Calculated properties

| Formula | Symmetry | System | Method | Remark | Result |
|---|---|---|---|---|---|
| substrate-free 1L-GaSe with one adsorbed K atom | - | - | dielectric-dependent range-separated hybrid r2SCAN | a shallow level, mostly set by the cell's size; depends on the cell's size; one charge is never the lowest (negative U); such values missed their lab check | (+/0) CTL above the VBM 2.99 eV; donor ionization energy (+/0) 0.74 eV; vacuum-aligned ε(+1/0) -3.80 eV |
| monoclinic HfO2(001) on amorphous SiO2 | - | O atom (bonded to 4 Hf at 2.13 to 2.25 Å; 3.0 Å from the defect's centre; 2.7 Å into the monoclinic HfO2 from the interface) at an O vacancy (charge 0; 3.5 Å into the monoclinic HfO2 from the interface) in a stack | PBEsol ΔSCF on HSE06 geometries | atoms' shifts narrowly missed their lab check; one small model of the interface | E_B(O 1s) − mean E_B(O 1s, interior of defect-free monoclinic HfO₂) 0.46 eV; O 1s binding-energy shift excluding final-state screening, referenced to the average inside monoclinic HfO₂ without the defect 0.41 eV; core-hole screening contribution to the O 1s binding energy shift, referenced to the average over interior sites of defect-free m-HfO₂ 0.05 eV |
| GaN | - | cadmium-sulfur pair (Cd(Ga)–S(N)), charge +1, spin 1/2, about C1 symmetry, nucleus: Ga with 4 N at 1.93 to 1.95 Å, 1.95 Å from the atom with the most spin, the lower in isotropic coupling's size of 2 such | r2SCAN on HSE06 geometries | - | e²qQ/h for ⁶⁹Ga 9.09 MHz; atomic spin population (Voronoi partitioning) -0.003 electrons |
| monoclinic HfO₂ | P2₁/c | tin-copper pair (Sn(Hf)–Cuᵢ), charge +2, spin 1/2, about C1 symmetry, nucleus: O with 1 Cu at 1.91 Å, 2 Hf at 2.15 to 2.21 Å and 1 Sn at 2.17 Å, 1.91 Å from the atom with the most spin | HSE | - | isotropic hyperfine interaction with the oxygen-17 nucleus -32.4 MHz; axial component of the ¹⁷O hyperfine tensor, (A∥ − A_iso)/2 -16.6 MHz; atomic spin population (Voronoi partitioning) 0.090 electrons; net s-electron spin within the atom's projector augmented-wave sphere 0.004 electrons; p-projected spin magnetization within the atom's PAW sphere 0.077 electrons |